HSE06 hybrid DFT predicts that N-on-O substitution close to the Al2O3/Al0.25Ga0.75N(0001) heterointerface (interface 1: amorphous Al2O3 on the (0001) Ga-terminated face of Al0.25Ga0.75N, site 1.0 Å into the Al2O3, bonded to 2 Al + 1 Ga) (remark: one site in one model; one charge is only metastable; the glass itself may hold the carrier; the defect moves or rebonds away from this site; includes a wider rearrangement of the stack; not converged with the cell's size; this method missed its lab check) has a +5/+4 trap level above the Al0.25Ga0.75N valence band edge of -0.09 eV, a thermodynamic transition level (+5/+4), energy below the conduction band edge of Al0.25Ga0.75N of 3.81 eV, a Fermi level above the amorphous Al2O3 VBM at which charge states +5 and +4 have equal formation energy of 0.22 eV and a conduction band minimum of amorphous Al2O3 minus the (+5/+4) charge transition level of 5.22 eV.